Computed values

PBE predicts that SnSi2Ge3 (I-4m2) has an elastic stiffness constant C44 of 53.19 GPa.

PET-OMAD-S (machine-learned potential) gives In2PSb (R3m) an elastic stiffness constant C44 of 18.75 GPa.

PET-OMat-S (machine-learned potential) gives MnSiSb2 (P3m1) an elastic stiffness constant C44 of 4.38 GPa, a ν_VRH of 0.411, a longitudinal sound velocity vl (polycrystalline) of 3.056 km/s, a transverse sound velocity vt of the polycrystalline aggregate of 1.190 km/s and a Debye temperature ΘD from the average sound velocity of 131.0 K.

PET-OMat-S (machine-learned potential) gives Ti2PdZn (P4mm) an elastic stiffness constant C44 of 86.46 GPa, a ν_VRH of 0.315, a longitudinal sound velocity vl (polycrystalline) of 5.252 km/s, a transverse sound velocity vt of the polycrystalline aggregate of 2.729 km/s and a Debye temperature ΘD from the average sound velocity of 363.3 K.

PET-OMat-S (machine-learned potential) gives MgZn4S5 (R3m) an elastic stiffness constant C44 of 25.21 GPa.

PET-OMat-S (machine-learned potential) gives PbCdTe2 (R-3m) an elastic stiffness constant C44 of 16.47 GPa.

MACE-MPA-0 (machine-learned potential) predicts that SnSi3 (P3m1) has an elastic stiffness constant C44 of 28.41 GPa, a ν_VRH of 0.301, a longitudinal sound velocity vl (polycrystalline) of 5.653 km/s, a transverse sound velocity vt of the polycrystalline aggregate of 3.014 km/s and a Debye temperature ΘD from the average sound velocity of 347.8 K.

PET-OMat-S (machine-learned potential) predicts that CuZnSSe (P3m1) has an elastic stiffness constant C44 of 19.60 GPa, a ν_VRH of 0.355, a longitudinal sound velocity vl (polycrystalline) of 4.434 km/s, a transverse sound velocity vt of the polycrystalline aggregate of 2.104 km/s and a Debye temperature ΘD from the average sound velocity of 257.6 K.